formula	symmetry	case	method	remark	result
CsCl-type HgLa	-	-	DFT-r2SCAN	-	density of states within about 0.2 eV of the Fermi level 1.325 states/eV per atom; mean Fermi velocity 3.224 10⁵ m/s
2H-aluminum phosphide	-	-	GFN1-xTB (tight binding)	-	volume 21.5 Å³/atom
Hf4CN3	Cmmm	-1.5% uniaxial strain along [100]	DFT-PBEsol	-	density of states within about 0.2 eV of the Fermi level 0.247 states/eV per atom; energy relative to the unstrained cell 3.838 meV/atom; uniaxial stress, positive in tension -6.882 GPa
antifluorite Na2Se	Fm-3m	+1% biaxial strain in the (110) plane	DFT-PBEsol	without LO-TO splitting	top optical phonon 181 cm-1
TaRu	P4/mmm	+3.6% uniaxial strain along [100]	DFT-PBE	-	density of states within about 0.2 eV of the Fermi level 1.085 states/eV per atom; mean Fermi velocity 4.345 10⁵ m/s; energy relative to the unstrained cell 12.60 meV/atom; uniaxial stress, positive in tension 6.397 GPa
Ti2AgLaO6	P4/mmm	+1.2% biaxial strain in the (001) plane	DFT-PBE	-	energy relative to the unstrained cell 3.051 meV/atom; mean in-plane stress, positive in tension 3.355 GPa
AlIn3P2Sb2	R3m	-1% uniaxial strain along [11-20]	DFT-PBEsol	-	lattice constant a 4.307 Å; lattice constant c 42.68 Å; density 4.955 g/cm³; mean distance to the nearest neighbour 2.605 Å; shortest distance from Sb to its first shell of neighbours 2.668 Å; longest distance from Sb to its first shell of neighbours 2.783 Å
ScLiBr4	Cmmm	-	LDA (VWN)	doubtful	mean electron mass 1.43 m_e
Lu2FeIn3	P63/mmc	-	DFT-PBE	-	lattice constant a 9.504 Å; lattice constant c 7.117 Å
MnCrB8	C2/m	-	DFT-PBE	-	density of states within about 0.2 eV of the Fermi level 0.168 states/eV per atom; spin polarisation near the Fermi level 29.36 %; largest spin moment on one atom 0.571 μB
TiPbSr2O6	Amm2	-	DFT (LDA)	-	calculated band gap 1.18 eV
Lu2S3	R-3c	+2% uniaxial strain along [11-20]	DFT-PBEsol	-	volume 23.2 Å³/atom
Ruddlesden-Popper ZrSr2O4	I4/mmm	+2.4% biaxial strain in the (001) plane, other dimensions held	DFT-r2SCAN	-	mean distance to the nearest neighbour 2.196 Å; shortest distance from Zr to its first shell of neighbours 2.104 Å; longest distance from Zr to its first shell of neighbours 2.111 Å
Cd5Mg3Te8	Amm2	Amm2 order with 38% unlike pairs	DFT (LDA)	-	volume 33.3 Å³/atom
SnCdLa2	Amm2	-	RPBE	-	calculated band gap 0.00 eV
NbTa2K3O9	P-3m1	-	DFT (LDA)	-	calculated smallest direct gap 1.974 eV